Calculated properties

compound  space group  case  functional  remark  highest-frequency Γ mode without LO–TO splitting [cm^-1]
Na2BiInS4  P2/m  on the lattice of Na2BiInSe4  PBEsol  without LO-TO splitting  243